compound, symmetry, case, theory, remark, result
rhombohedral ordered Sn0.125Si0.875C, "R3m, rhombohedral", +2% biaxial strain in the (0001) plane, DFT (PBEsol), -, directionally averaged hole effective mass (harmonic mean) 0.625 mₑ; strain energy E_s 13.94 meV per atom; average of the two in-plane principal stresses (tension taken as positive) 9.847 GPa
rhombohedral BaSrTl2I6, "R3, rhombohedral", -, DFT (PBEsol), -, directionally averaged hole effective mass (harmonic mean) 0.890 mₑ; shear modulus (VRH average) 2.85 GPa; E_VRH 8.04 GPa; c11 20.86 GPa; c12 15.99 GPa
cinnabar-type mercuric oxide, -, +0.75% biaxial strain in the (10-10) plane, rev-vdW-DF2, doubtful, directionally averaged hole effective mass (harmonic mean) 1.671 mₑ
triclinic C6Al2Cl10N2Te4, "P-1, triclinic", -, DFT-LDA, -, directionally averaged hole effective mass (harmonic mean) 2.061 mₑ
orthorhombic K3AuSn4, "Pmmn, orthorhombic", -, DFT (PBEsol), -, directionally averaged hole effective mass (harmonic mean) 0.453 mₑ
triclinic C10H4Cl2N2S, "P-1, triclinic", at 6 GPa, DFT-LDA, doubtful, directionally averaged hole effective mass (harmonic mean) 0.935 mₑ
trigonal Zn2In2S2Se3, "P-3m1, trigonal", -, r²SCAN+D3(BJ), -, directionally averaged hole effective mass (harmonic mean) 0.982 mₑ; shear modulus (VRH average) 18.36 GPa; E_VRH 47.95 GPa; c11 90.56 GPa; c12 40.03 GPa
trigonal HfSnS4, "P-3m1, trigonal", -, rev-vdW-DF2, -, directionally averaged hole effective mass (harmonic mean) 0.894 mₑ
RbNa2MnO4, I-4, -, hybrid DFT (HSE06), -, directionally averaged hole effective mass (harmonic mean) 3.780 mₑ; largest local spin magnetic moment μ_spin 1.784 μ_B
monoclinic Rb4ZnCdSiSn, "Cm, monoclinic", -, mBJ, -, directionally averaged hole effective mass (harmonic mean) 1.592 mₑ
wurtzite AlP, P63mc, "-2.25% biaxial strain in the (0001) plane, other dimensions held", GLLB-SC, -, directionally averaged hole effective mass (harmonic mean) 0.498 mₑ
Ag5S2Cl, C2/m, -, DFT (r2SCAN), -, directionally averaged hole effective mass (harmonic mean) 0.858 mₑ
rhombohedral Sc3GaAl3N7, "R3m, rhombohedral", +1% uniaxial strain along [1-100], DFT (PBEsol), -, directionally averaged hole effective mass (harmonic mean) 0.621 mₑ; strain energy E_s 1.083 meV per atom; σ_uniaxial (tensile > 0) 3.691 GPa
TlNiGaF6, P312, -, DFT (PBEsol), doubtful, directionally averaged hole effective mass (harmonic mean) 6.820 mₑ
rhombohedral TiAlO3, "R3m, rhombohedral", -, rSCAN, doubtful, directionally averaged hole effective mass (harmonic mean) 5.101 mₑ
hexagonal InGaS3, "P6_1, hexagonal", -2% biaxial strain in the (0001) plane, DFT (r2SCAN), doubtful: two programs disagree under PBEsol, directionally averaged hole effective mass (harmonic mean) 4.380 mₑ
orthorhombic Mg2Zn3S2Se3, "Imm2, orthorhombic", -1% biaxial strain in the (010) plane, DFT (PBEsol), -, directionally averaged hole effective mass (harmonic mean) 0.462 mₑ; strain energy E_s 1.544 meV per atom; average of the two in-plane principal stresses (tension taken as positive) -1.105 GPa
Ag2AlGaS4, I-4, -, DFT (PBEsol), -, directionally averaged hole effective mass (harmonic mean) 0.525 mₑ
orthorhombic MgTa2S4, "Imm2, orthorhombic", -, DFT (r2SCAN), doubtful: the gap is so narrow that the bands may be inverted, directionally averaged hole effective mass (harmonic mean) 0.551 mₑ
monoclinic TeOI2, "P2_1/c, monoclinic", at 1 GPa, r²SCAN-L, -, directionally averaged hole effective mass (harmonic mean) 0.867 mₑ
K3SeF, Pm-3m, on the lattice of K3TeF, SCAN, -, directionally averaged hole effective mass (harmonic mean) 0.999 mₑ
trigonal CaBeNH, "P3m1, trigonal", -, r²SCAN+SOC, -, directionally averaged hole effective mass (harmonic mean) 0.470 mₑ
rhombohedral B7As3Sb4, "R3, rhombohedral", -3.6% biaxial strain in the (0001) plane, DFT (r2SCAN), -, directionally averaged hole effective mass (harmonic mean) 0.231 mₑ; average of the two in-plane principal stresses (tension taken as positive) -13.13 GPa
monoclinic C2H8N6NiS2, "P2_1/c, monoclinic", -, r²SCAN+rVV10, doubtful, directionally averaged hole effective mass (harmonic mean) 4.524 mₑ